Calculated properties

r2SCAN run on TiSi2 [P6222], C40 structure, in shear on (0001) along [-12-10], other stresses relaxed finished: small-strain shear modulus = 101 GPa